DFT results

Calculations on Pm-3m HoRh(100) on Cmc21 SrBi2Ta2O9(100) with r2SCAN+rVV10 yield a shortest interfacial contact distance of 2.13 Å and a potential step due to the interface dipole of -0.09 eV. Calculations on CuAl$_2$(110) (I4/mcm) on RuSe$_2$(100) (Pa$\bar{3}$) with r2SCAN+rVV10 yield a shortest interfacial contact distance of 2.39 Å and a potential step due to the interface dipole of -0.04 eV. With r2SCAN+rVV10, we obtain for P63/mmc Ti2AlC(0001) on F-43m SiGe(110) a shortest interfacial contact distance of 2.46 Å and a potential step due to the interface dipole of -0.04 eV. With r2SCAN+rVV10, we obtain for PtAl(100) (P2$_1$3) on AgInS$_2$(110) (I$\bar{4}$2d) a shortest interfacial contact distance of 2.29 Å and a potential step due to the interface dipole of -0.75 eV. Calculations on P63/mmc Ti(10-11) on I-42d ZnSnAs2(110) with r2SCAN+rVV10 yield a shortest interfacial contact distance of 2.48 Å and a potential step due to the interface dipole of -0.73 eV. With r2SCAN+rVV10, we obtain for NbAs$_2$(001) (C2/m) on SrHfO$_3$(001) (Pnma) a shortest interfacial contact distance of 2.04 Å and a potential step due to the interface dipole of 1.09 eV. Calculations on I41/amd Sn(100) on P42/mnm MnF2(101) with r2SCAN+rVV10 yield a shortest interfacial contact distance of 2.64 Å and a potential step due to the interface dipole of -0.19 eV. With r2SCAN+rVV10, we obtain for MoSi$_2$(110) (I4/mmm) on GaAs(110) (F$\bar{4}$3m) a shortest interfacial contact distance of 2.39 Å and a potential step due to the interface dipole of -0.56 eV. Calculations on PtSe$_2$(0001) (P$\bar{3}$m1) on As$_2$S$_3$(010) (P2$_1$/c) with r2SCAN+rVV10 yield a shortest interfacial contact distance of 3.23 Å and a potential step due to the interface dipole of 0.03 eV. With r2SCAN+rVV10, we obtain for Co$_2$FeAl(100) (Fm$\bar{3}$m) on Ag$_2$ZnSnS$_4$(001) (I$\bar{4}$2m) a shortest interfacial contact distance of 2.19 Å and a potential step due to the interface dipole of -0.26 eV. Calculations on TaN(10$\bar{1}$0) (P$\bar{6}$2m) on Ba$_4$Ta$_2$O$_9$(0001) (P6$_3$/m) with r2SCAN+rVV10 yield a shortest interfacial contact distance of 2.04 Å. Calculations on MgGeP$_2$(101) (I$\bar{4}$2d) on CuAlSe$_2$(101) (I$\bar{4}$2d), lattice match 2 with r2SCAN+rVV10 yield a shortest interfacial contact distance of 2.16 Å.